* Sc4GeTe4 (C2/m): r2SCAN+rVV10 (remark: may be too low, without LO-TO splitting) largest phonon frequency in the Brillouin zone 268 cm^-1
* BaYAgS3 (Cmcm): DFT (r2SCAN) specific heat cv at 298 K 0.327 kJ/(kg K)
* MnTeO3 (Pnma): r2SCAN+U root-mean-square displacement of manganese atoms along a at 298 K 0.094 Å, root-mean-square displacement of manganese atoms along b at 298 K 0.085 Å, Mn c-axis RMS displacement at 298 K 0.097 Å, root-mean-square displacement of tellurium atoms along a at 298 K 0.074 Å, root-mean-square displacement of tellurium atoms along b at 298 K 0.084 Å, Te c-axis RMS displacement at 298 K 0.070 Å
* La2Te2S (Cmc2_1): r2SCAN+SOC intrinsic a-axis thermopower at 900 K -502 μV K⁻¹, undoped b-axis Seebeck coefficient at 900 K -561 μV K⁻¹, intrinsic Seebeck coefficient along the c axis at 900 K -251 μV K⁻¹